Calculated properties

crystal  symmetry  system  functional  density of states within about 0.4 eV of the Fermi level [states/eV per atom]
Ag₂F₅  P1̄, no. 2  Zn substituting for Ag (site 3 of 4), 1 in 8  GGA-PBEsol  0.248